DFT results

| compound | symmetry | theory | Sc 3d electron count per atom (filled states) | mean energy of the filled scandium 3d states measured from the Fermi level [eV] | Si 3p electron count per atom (filled states) | mean energy of the filled silicon 3p states measured from the Fermi level [eV] | Sb 5s electron count per atom (filled states) | mean energy of the filled antimony 5s states measured from the Fermi level [eV] |
|---|---|---|---|---|---|---|---|---|
| hexagonal Sb3 Sc10 Si3 | P-62m | DFT-r2SCAN | 1.9 | -1.75 | 3.4 | -2.46 | 1.5 | -10.40 |